Pt3CoFe4 (P4/mmm, #123), on the lattice of Fe4CoNi3 by PBEsol+DMFT -> calculated energy gap 0.00 eV
LuOBr (Pmmn) by r2SCAN+rVV10+SOC -> average electron effective mass 0.38 m0
Ru3PdCo4 (P-6m2, #187) by DFT-PBEsol (remark: not the ground state) -> ΔH_f 0.18 eV atom⁻¹
UIr2Ge2 (I4/mmm), +1% biaxial strain in the (001) plane by DFT-PBEsol (remark: not the ground state) -> calculated energy gap 0.00 eV
Al4CoFe3 (P4/mmm, #123), at 4 GPa by EAM (force field) -> V/N 12.9 A^3/atom
Nb3VCo2Si4 (C2) by N12 -> electronic DOS in a window of about ±0.2 eV centered on the Fermi energy 0.699 states/eV per atom
Pt3Pd9Hf2Sc2 (C2/m, #12) by PET-OMat-S (machine-learned potential) (remark: without LO-TO splitting) -> ω_max(Γ) 216 cm^-1
In2AgLiSe4 (Aem2, #39) by DFT-r2SCAN -> V/N 27.4 A^3/atom
Mg4Zn3Se5Te2 (R3m) by DFT-PBEsol -> V/N 20.8 A^3/atom
yttrium hypocarbide electride (R-3m, #166) by HSEsol -> electronic DOS in a window of about ±0.2 eV centered on the Fermi energy 0.497 states/eV per atom, average Fermi velocity 3.905 10⁵ m/s
PtSnTiS6 (R3, #146), +2% biaxial strain in the (0001) plane, other dimensions held by HSE06+D3 -> mean nearest-neighbor separation 2.413 angstrom, min. Sn–1NN distance 2.553 angstrom, longest Sn–neighbour distance in the first coordination sphere 2.569 angstrom
Ag5SbO4Te (P4/nmm, #129) by DFT-r2SCAN -> V/N 18.0 A^3/atom